First-principles data

Si, complex formed by interstitial Ni and substitutional In, net spin 0 μB at charge +1 and 1 μB at charge 0 | DD-r2SCAN (remark: such values missed their lab check) | free-to-bound emission linewidth at 0 K (electron capture in charge state +1): 0.10 eV
monoclinic HfO$_2$ (P2$_1$/c, monoclinic), complex formed by an O-site vacancy and a C-on-O substitution, on the O site with 3 Hf neighbours at a mean 2.08 Å and the O site with 3 Hf neighbours at a mean 2.08 Å, net spin 1 μB at charge +3 and 0 μB at charge +2, in a metastable form at charge +2 | HISS (remark: it has rearranged away from the named sites; one charge is never the lowest (negative U); the host also self-traps holes; such values missed their lab check) | luminescence band width at 0 K for capture of a hole by the defect with charge +2: 0.54 eV